Simulation summary

At the DFT-PBE level, the (001) face of MnP-type PdSi (film thickness 6.1 Å) shows a work function Φ of 4.48 eV.
At the DFT-PBE level, the (110) face of RuPtAuCu (space group Pmm2, orthorhombic) (film thickness 9.0 Å) shows a work function Φ of 5.19 eV.
According to DFT (LDA), the (110) face of CsCl-type LiAg (space group Pm3̄m, cubic) (film thickness 13.4 Å) has a work function Φ of 3.74 eV.
According to DFT-PBEsol, the (110) face of rocksalt TiN (film thickness 7.4 Å) has a work function Φ of 3.13 eV. Experiment gives TiN (Fm-3m) a work function of 4.7 eV.
At the DFT (r2SCAN) level, the (11-20) surface of NiAg (space group P-6m2) (6.7 Å film) shows a work function Φ of 4.22 eV.
At the DFT-PBE level, a (001)-cut slab of WGeSi (thickness ≈ 12 Å, indexed as {110} in the underlying tetragonal cell, Ta substituted for the outermost Ge) shows a work function Φ of 4.27 eV.
According to DFT (r2SCAN), the (110) face of L10 PdAu (film thickness 6.0 Å) has a work function Φ of 5.34 eV.
According to DFT-PBEsol, the (001) face of C54 TiSi₂ (film thickness 4.2 Å) has a work function Φ of 4.06 eV. As measured, TiSi2 (Fddd) has a work function of 3.95 eV.